DFT results

1. zircon-type ZrSiO₄, Hᵢ–P_Si center, ground-state structure at each charge state q: DD-r2SCAN (remark: the pair may not be bound; not checked against measurements) relaxation volume for q = +2, EF at the VBM 1.1 Å^3, charge-state +2 relaxation volume, Fermi level pinned to the conduction band edge 9.7 Å^3, rate of change of the formation energy with equibiaxial tensile strain in (001), charge +2, Fermi level at the top of the valence band -64 meV/%, strain derivative of the defect formation energy for uniaxial stress along [100] (tensile strain positive), charge state +2, EF at the VBM, minimum over defect orientations -62 meV/%, maximum strain derivative of the defect formation energy over orientations, uniaxial tension along [100], charge state +2, Fermi level at the VBM 1 meV/%
2. Si(111) with a monolayer of Cl in on-top sites (one per top-layer Si), one impact of a neutral 50 eV Ar atom, normal incidence at 0 K, aimed 0.1 Å off the highest Si, the path missing an Cl 2.1 Å above the top by 0.10 Å and a top-level Si by 0.10 Å, z measured downward from the host's highest atom, negative above it: r2SCAN molecular dynamics (remark: one trajectory, not a mean) ΔE_pot(t = 219.9 fs) 12.51 eV, ΔE_pot(t = 303.9 fs) 11.65 eV
3. molybdenum monocarbide in P-6m2, Fᵢ defect, lowest-energy site, F coordinated by 3 Mo and 6 C: r2SCAN meta-GGA (remark: rough, from a coarse k-mesh) V_rel 10.0 Å^3
4. hexagonal La2O3 in P-3m1, Si on La's site next to a vacancy of O, charge +2, at a 6-fold site of O, C1 but nearly Cs symmetry, local vibrational mode: the 3rd highest of 4, mostly of atoms other than the defect's Si: r2SCAN meta-GGA (remark: its lab check passed, but had no case like this) vibrational frequency in the harmonic approximation 796 cm-1, harmonic frequency with the defect's ²⁸Si replaced by ³⁰Si 795 cm-1, ¹⁸O-labelled mode wavenumber in the harmonic approximation (label replacing one ¹⁶O at 1.68 Å from the Si of the defect) 782 cm-1
5. reaction Ni(Me-amd)2* + H* → Ni(Me-amd)* + HMe-amd* on Al-terminated Ni2Al3(10-11), HMe-amd: N,N'-dimethylacetamidine, Me-amd: N,N'-dimethylacetamidinate: optB88-vdW//rev-vdW-DF2 (remark: the same calculation in rev-vdW-DF2 missed its lab check; the saddle is only one stage's, and another may be higher; a lower path, on which other bonds change too, may exist; the barrier may be far too high, as the path may not begin at the reactant's lowest pose; DFT didn't follow the whole path) barrier height from the separately adsorbed reactants 1.54 eV
6. gas-phase ion-pair formation e⁻ + As(NEtMe)2(OH) → As(NEtMe)(OH)⁻ + NEtMe⁺ (rearranged) + e⁻: r2SCAN-D4//ωB97X-D3(BJ) (remark: not checked against measurements) thermochemical threshold at 0 K 6.89 eV
7. diamond (carbon), v_C–Si_C center, charge 0, spin 1, about D3d symmetry, nucleus: C with 4 C at 1.52 to 1.55 Å, 1.52 Å from the atom with the most spin, mean of 12 alike: r2SCAN on HSE06 geometries (remark: in a test radical the isotropic part was over 25% off the all-electron value) ¹³C Fermi contact term a -2.10 MHz, dipolar ¹³C hyperfine coupling constant T (A∥ = a_iso + 2T) 1.05 MHz
8. otherwise clean 2×1 surface of fully strained Si₀.₅Ge₀.₅(001) on Si, in-plane strain −2.0%, reaction SnH2* → SnH* + H* (decomposition of an adsorbed fragment; the group's H moves to a surface Si atom that is two bonds from its site) bridging the two atoms of one dimer (Si and Si), 2.36 nm² supercell: rev-vdW-DF2//r2SCAN+rVV10 (remark: not checked against measurements; one random arrangement of the alloy) E_rxn -0.73 eV
9. S substituting for Ir at the coincidence interface of IrAl(110) with Ta-terminated WC-type TaN(0001), one solute atom per 1.14 nm², matched at 9:16 surface cells, rotated by 5.9°, TaN strained by -0.4% and -4.2%: RPBE (remark: the same calculation in r2SCAN missed its lab check; an idealized interface, with no sites tried inside the TaN; the conductor would break within itself first) change in Griffith work of interfacial separation per solute atom (Rice-Wang, negative if embrittling), solute on the TaN fracture surface -3.60 eV
10. sinoite (disilicon dinitride oxide), N_O–N_O center, charge +1, spin 1/2, about Cs symmetry, nucleus: Si with 1 O at 1.62 Å and 3 N at 1.72 to 1.75 Å, 5.59 Å from the atom with the most spin, mean of 2 alike: HSE06 hybrid DFT Voronoi atomic spin population ρ 0.001 electrons
11. gas-phase reaction SiH₃N(CH₃)₂ + CH₃SH → SiH₃SCH₃ + HN(CH₃)₂: transition-state theory with Eckart tunneling on PBE0-D3(BJ)//ωB97X-D3(BJ) (remark: the same calculation in ωB97M-V missed its lab check on rates; part of the path wasn't followed, so the barrier may be higher) log10 of the bimolecular rate constant in cm³/(molecule·s) at 100 °C (high-pressure limit) -21.8, log10 of the bimolecular rate constant in cm³/(molecule·s) at 200 °C (high-pressure limit) -20.3, log10 of the bimolecular rate constant in cm³/(molecule·s) at 300 °C (high-pressure limit) -19.3, log10 of the bimolecular rate constant in cm³/(molecule·s) at 400 °C (high-pressure limit) -18.6
12. ScF3(100) at its fivefold site, ligand transfer F* + HI → I* + HF, which hands I to a top Sc atom (originally bonded to 5 F), 1.62 nm² cell: r2SCAN+rVV10 (remark: this method missed its lab check on barriers; a barrierless path may exist; a higher saddle may lie on the way; the saddle covers only a later part of the step; the saddle covers only part of the step; the saddle may be that of another motion) reverse barrier height referenced to the adsorbed products 0.10 eV
13. amorphous phase of In-Ga-Zn-O with 4:1:1 cation stoichiometry, O atom (neighbours In at 2.04 Å (which has 5 O), In at 2.10 Å (5 O), In at 2.11 Å (5 O), In at 2.44 Å (7 O)), defect-free, quenched sample 7, rearranged to a lower-energy structure, broadened by 1 eV, energy axis aligned to the experimental ZnO peak: r2SCAN with half a core hole (remark: such values missed their lab check; a learned potential made the glass) oxygen K-edge XAS onset (0.25 Mb cross-section threshold) 531.81 eV, centroid energy of the O K-edge absorption spectrum between 528 and 548 eV 538.56 eV, position of the 1st of 2 absorption peaks at the O K edge 533.3 eV, energy of the 2nd of 2 maxima in the oxygen K-edge X-ray absorption spectrum 539.1 eV
14. SnO₂:P (P42/mnm, 2.08% of Sn sites, [P] = 5.7×10²⁰ cm⁻³), periodic dopants in the neutral charge state, lattice vectors of the r2SCAN-relaxed undoped host: r2SCAN meta-GGA (remark: not checked against measurements) shift of the Fermi level relative to the conduction band edge due to spin-orbit coupling (rigid-band undoped host, same electron count) -0.001 eV
15. hydroxylated MgO(111) surface (13.1 bridging OH per nm²) after substitution of 13.1 OH per nm² with Br, reaction OH(surface) + HBr(g) → Br(surface) + H2O(g), 0.92 nm² supercell: rev-vdW-DF2//r2SCAN+rVV10 (remark: not checked against measurements; a rebuilt layer, which a real surface needn't reach) coverage-averaged reaction energy, 0 → this coverage 0.33 eV, mean reaction energy between 9.8 nm⁻² and this coverage 0.33 eV
16. diamond-cubic Ge in Fd-3m, interstitial Cr, at the measured lattice, charge +1, spin 5/2, about Td symmetry, nucleus: Ge with 4 Ge at 2.43 to 2.44 Å, 5.01 Å from the atom with the most spin, mean of 4 alike: PBEsol on HSE06 geometries Voronoi atomic spin population ρ 0.011 electrons
17. all-amorphous Al₂O₃-on-InGaZn₄O₇ stack, added S atom (bonded to 2 Zn at 2.24 to 2.26 Å, 1 Al at 2.29 Å and 1 Ga at 2.31 Å; 0.1 Å into the amorphous Al2O3 from the interface) at an O vacancy with added S (charge 0; 0.1 Å into the amorphous Al2O3 from the interface) in a stack: HSE06 ΔSCF (remark: atoms' shifts narrowly missed their lab check; one small model of the interface; includes a wider rearrangement of the stack) core-level S 2p3/2 binding energy (on a scale that puts the mean O 1s line of the amorphous Al2O3 at 531 eV, calibrated to one measured line of each element) 161.98 eV
18. scission of the Si-N bond of SiF₃-NHSiH₃ (a Si3N4 model cluster) by OH⁻ in aqueous solution, with 6 extra explicit water molecules and 1 M etchant, via an associative route: ωB97M-V/C-PCM//B3LYP-D4 (remark: this method missed its lab check) G_rel of the 3rd intermediate (adduct, T = 25 °C, zero at isolated reactants) -75.6 kJ mol⁻¹, Gibbs free energy of the fourth transition state (Si-N bond cleavage) relative to the separated reactants at 25 °C -65.9 kJ mol⁻¹, Gibbs free energy of the product complex relative to the separated reactants at 25 °C -98.3 kJ mol⁻¹
19. InAlP₂:Ge (P-4m2, 12.5% of In sites, [Ge] = 1.4×10²¹ cm⁻³), chemically ordered alloy, periodic neutral impurities, r2SCAN lattice of the undoped host, spin-orbit coupling neglected: TASK on r2SCAN geometries (remark: not checked against measurements; one dopant per cell can't show mixed charge states) number of free charge carriers in the host bands per impurity atom 0.00
20. zinc blende Al0.67Sc0.33N with As on 2.08% of the anion sites, stress-free, one quasi-random Al32Sc16N47As cell: r2SCAN+rVV10 cell volume per cation 23.63 Å^3
21. antipolar Pbca ZrO₂ (001) slab in vacuum (6 cation layers), indexed to lattice parameters 10.1, 5.3 and 5.1 Å, clean slab, each 53 Å² surface cell containing 1 O vacancy and 2 Gd on outermost-layer Zr sites: one-shot HSE06 on r2SCAN+rVV10 orbitals and geometries (remark: not checked against measurements; includes a lasting rearrangement of the host) dopant solution energy (bixbyite Gd₂O₃ consumed, monoclinic ZrO₂ formed) -0.298 eV per Gd
22. MoSSe bilayer, AbA AbA stacked, layers Se-Mo-S (lower) and S-Mo-Se (upper) counted from the bottom, biaxial strain of +4%, stacking sequence read from the bottom up, capital letters denote anions: DFT-LDA (remark: not checked against measurements; rough, as the gap is nearly or fully closed) energy relative to AbA BcB stacking 90.45 meV per unit cell, interlayer distance between facing atomic planes 3.604 Å
23. β-Ga2O3 in C2/m, Ti on Ga's site next to a vacancy of O, on the Ga site with 6 O neighbours at a mean 2.00 Å and the O site with 4 Ga neighbours at a mean 2.01 Å, net spin 1 μB at charge +2 and 0 μB at charge +1, in a metastable form at charge +1: HISS (remark: one charge is never the lowest (negative U); it has rearranged away from the named sites; the pair isn't bound at some charges; this method missed its lab check) (+2/+1) thermodynamic transition level above the valence band edge 3.85 eV, (+2/+1) thermodynamic transition level below the conduction band edge 1.54 eV
24. aqueous cleavage of the Si-C bond of SiF₃-C₂H₅ (a cluster model of a low-k film, as made or after a plasma) by OH⁻, with 3 extra explicit water molecules and 1 M etchant, via an associative route: ωB97M-V/C-PCM//B3LYP-D4 (remark: this method missed its lab check) G(reactant complex) − G(separated reactants) at 25 °C 38.9 kJ mol⁻¹, G(TS1) − G(separated reactants) for Si–O bond formation with H transfer at 25 °C 39.0 kJ mol⁻¹, relative Gibbs energy of the intermediate adduct (25 °C, separated reactants taken as zero) -50.3 kJ mol⁻¹, relative Gibbs free energy of transition state 2 vs. separated reactants, Si–O bond forming, Si–C bond breaking and H transfer, at 25 °C 88.9 kJ mol⁻¹, Gibbs free energy of the product complex relative to the separated reactants at 25 °C -155.1 kJ mol⁻¹